When the GaN(0001) surface with 3/4 of the topmost Ga atoms terminated by NH₂ and the remaining 1/4 by NH₃ is calculated with r²SCAN on r²SCAN+rVV10 geometries (remark: the slab has an unscreened polarization field), the out-of-plane electronic dielectric constant at the center of a thin slab is 5.4.